Within DFT-r2SCAN, Fr₂NaGaClF₅ (I4mm) is found to have a relative permittivity ε_r (electronic contribution, averaged over directions) of 2.411, an orientationally averaged refractive index in the long-wavelength limit of 1.553 and a Δn (n_e − n_o) of -0.013. Within DFT-r2SCAN, Zr3NbPd4Ga4 (Cm) is found to have a formation energy from the elements of -0.60 eV per atom.